DFT results

| crystal | case | theory | remark | ⁶⁷Zn C_Q [MHz] |
|---|---|---|---|---|
| melt-quenched amorphous InGaZnO$_4$ (quench rate 270 K/ps) | Zn atom (bonded to 4 O; 3.15 Å from the defect) (the higher in coupling of 2 such) at interstitial H (charge +1; as a hydroxyl; nearest metals Ga at 2.4 Å, Zn at 2.4 Å, Zn at 2.6 Å, Zn at 2.9 Å and Zn at 3.2 Å) | HSE06 on r2SCAN geometries | such values missed their lab check; a learned potential made the glass | 18.5 |